With PBEsol, we obtain for a v_N^{0} center (next to 2 Hf and 4 Ti) in tetragonal HfTi3N4 in I4/mmm (32-atom cell, from the pure elements) a defect formation energy of 3.23 eV.

Calculations on Zr substituting for Ca in Ca2IrPt3Si4 in C222 (1 in 6) with LDA (remark: doubtful: it includes the strain energy of another functional's geometry) yield a substitution energy of 0.37 eV.

Calculations on a (110)-oriented surface of tetragonal Hf5Rh4Zn in P4/mmm (9.3 Å film) with HSE06 yield a density of states within about 0.2 eV of the Fermi level of 0.428 states/eV per atom.

With r2SCAN, we obtain for a (110) thin film of LaPtAs (about 7 Å thick (on the ordered crystal's own axes), with Gd for the outermost La) a largest spin moment on one atom of 7.086 μB.

With PBEsol, we obtain for a Co_Cu center in cubic MgHfCu4 in F-43m (1 in 16) a density of states within about 0.4 eV of the Fermi level of 0.492 states/eV per atom.

Calculations on Cs2NbClI5 in I4mm with WC yield a density of states within about 0.4 eV of the Fermi level of 0.796 states/eV per atom.

With HSE06, we obtain for tetragonal La3Ag2Zn in P4/mmm (remark: doubtful: it includes the strain energy of another functional's geometry) an energy of formation of -0.31 eV per atom.

Calculations on Se substituting for S (site 3 of 4) in HgZn3S4 in Pm (1 in 16) with mBEEF (remark: doubtful: it includes the strain energy of another functional's geometry) yield a substitution energy of 0.24 eV.

With r2SCAN, we obtain for monoclinic Fe4Co4Si3Ge in Pm a mean distance from Si to its 10 nearest neighbours of 2.466 Å and a mean distance from Ge to its 10 nearest neighbours of 2.492 Å.

With HSE06, we obtain for cubic Cu4Sn3Pb5 in P-43m (remark: doubtful) a density of states within about 0.4 eV of the Fermi level of 0.531 states/eV per atom.

With HSE06, we obtain for trigonal BaSr in P-3m1 a computed band gap of 0.00 eV.

With r2SCAN, we obtain for an Ag_Al center in A15 V3Al (1 in 8) a lattice constant a of 4.790 Å, a mean distance from the doped site to its 12 nearest neighbours of 2.724 Å and a change in volume per atom of 0.226 %.

Calculations on tetragonal Cs2Sr2PAs in P4mm with optB86b-vdW yield a computed widest gap near the Fermi level of 1.034 eV and a computed gap between filled and empty levels of 1.034 eV.

With r2SCAN, we obtain for an Yb_Hg^{0} center in cubic YbHg in Pm-3m (32-atom cell) a mean outward shift of the defect site's first shell of neighbours of 0.159 Å and a largest shift of a host atom of 0.184 Å.

Calculations on an I_i^{0} center in trigonal RaAlO6I in P312 (27-atom cell) with TASK (remark: doubtful: the cell's symmetry or starting geometry may have kept it from a lower structure) yield a net spin moment of the cell of 1 μB and a largest spin moment on one atom of 0.562 μB.

With PBEsol, we obtain for a Zn_Al center (site 1 of 3) in hexagonal WAl5 in P6322 (1 in 40) a density of states within about 0.4 eV of the Fermi level of 0.186 states/eV per atom.

Calculations on orthorhombic HfCo6Ga5 in Cmmm with PBEsol yield a bulk modulus of 193 GPa.

Calculations on monoclinic Al3InO6 in C2/m with r2SCAN yield a mean electron mass of 0.39 electron masses.

With r2SCAN, we obtain for a neutral Ti vacancy (site 3 of 3) in Zr3Ta2Ti3Si8 in Pm (32-atom cell) a mean outward shift of the defect site's first shell of neighbours of -0.052 Å and a largest shift of a host atom of 0.100 Å.

Calculations on a Sn_Pd center in B2 PdAl (1 in 16) with r2SCAN (remark: doubtful) yield a substitution energy of 3.18 eV.

With PBEsol, we obtain for a (100) thin film of SmCoGe (about 11 Å thick, with Si for the outermost Ge) (remark: doubtful) a work function of 4.38 eV.

Calculations on monoclinic Cs2MoO2S2 in C2/c with LDA (remark: doubtful: it relaxed to a cell whose proportions differ from the given one's by over 8%) yield an energy of formation of -1.86 eV per atom.

Calculations on a (100)-oriented surface of tetragonal Zr4TaC4 in I4/m (7.3 Å film) with r2SCAN yield a work function of 3.27 eV.

Calculations on CoPt4 in R-3m with PET-OMat-S (machine-learned potential) (remark: without LO-TO splitting) yield a top optical phonon of 250 cm⁻¹.